[LAK + Landauer transport] [11̄0]-axis Σ11 (332) symmetric tilt CSL boundary with titanium solute atoms in body-centred cubic molybdenum, replacing Mo, 4.3 solute atoms per nm² (remark: the same calculation in r2SCAN missed its lab check on pure metals' clean boundaries; the solute hardly binds there; the solute's site lies off the boundary plane; may not be converged): specific resistance added to the clean boundary's = -0.023 fΩ m², specific resistance = 0.934 fΩ m², mean electron reflection probability = 51.9 %, Landauer conductance per area = 0.5562 ×10¹⁵ S/m²
[PBEsol + SOC + Landauer transport] boron at a coherent Σ3 (111)[11̄0] twin boundary in face-centered cubic iridium, interstitial, 3.12 solute atoms/nm² (remark: the same calculation in r2SCAN missed its lab check on pure metals' clean boundaries; the solute hardly binds there; the solute's site lies off the boundary plane; may not be converged): specific resistance added to the clean boundary's = 0.085 fΩ m², specific resistance = 0.223 fΩ m², mean electron reflection probability = 28.8 %, Landauer conductance per area = 1.292 ×10¹⁵ S/m²